Formula	Space group	System	measured	Method	Result
Pt3Ni(11-20) slab	R-3m	thickness t = 8.2 Å	-	HSE03	WF 4.84 eV
orthorhombic-II HfO2	-	point defect Ag_{Hf}, x_Ag = 25%	undoped HfO2 (monoclinic, P21/c): band gap 6.0 eV (approximate)	LAK	theoretical widest DOS gap near the Fermi level EF 3.409 eV; theoretical HOMO-LUMO gap 0.000 eV
Zr3Ga5	Cmcm	point defect Na_{Zr} (9-fold site), substitution level 1/12	-	r²SCAN	average DOS within approximately ±0.4 eV of the Fermi level 0.377 states/eV per atom
Y2Sc4O9	Cm	point defect Ti_{Sc} (site 3 of 4), substitution level 1/8	-	GGA-PBEsol	net spin magnetization integrated over the cell 1 Bohr magnetons; largest local magnetic moment (spin contribution) 0.575 Bohr magnetons